Computed values

Crystal; Space group; Method; Energy relative to the C2/m ordering with 42% unlike pairs [meV/atom]
monoclinic Sc₃InN₄; C2/c; SevenNet-0 (machine-learned potential); 0.816